DFT results

crystal; symmetry; theory; calculated TASK lowest direct band gap minus fundamental band gap [eV]
pyrochlore La2Ti2O7; Fd-3m; TASK; 0.00
ZnBeScAlO5; Pbam, #55; TASK; 0.00